Calculated properties

| Crystal | Symmetry | System | Theory | Result |
|---|---|---|---|---|
| HfVO4 | Cmmm | (010) surface plane, film thickness 13.3 Å | PBE | largest spin moment on one atom 1.171 μB |
| ordered ZrSi0.5Ge0.5 | Pmn2_1 | (100) surface plane, film thickness 11.5 Å | r²SCAN+D3(BJ) | density of states within about 0.2 eV of the Fermi level 0.414 states/eV per atom |
| ThPd2Si2 | I4/mmm | (100) surface, 6.3 Å film | r2SCAN | surface energy 1.75 J/m2 |
| cubic SrF2 | Fm-3m | - | r2SCAN | hole mass (harmonic mean over directions) 2.285 m_e |